Computed values

## Cu3In7 (Im-3m), (111) surface
DFT (r2SCAN) results
surface energy σ: 0.58 J m-2

## WAs2Te2 (R3m), (11-20) surface plane
r²SCAN+rVV10 results
surface energy σ: 1.03 J m-2

## beta-CrPO4, (112) surface plane
r²SCAN+U results
surface energy σ: 1.06 J m-2

## Bi2Ti2O7 (Fd-3m), (411) surface
DFT (r2SCAN) results
remark: perhaps lowered by a distortion
surface energy σ: 0.99 J m-2